Formula; Space group; Case; Theory; Heat of solution of sulfur on the carbon sublattice [eV]; Heat of solution of sulfur on the carbon sublattice at the solubility limit [eV]; Volume change per S atom substituting for C [Å³]
monoclinic Ti2V2C3; C2/m; dilute S impurity; r²SCAN; -0.63; 2.26; 9.4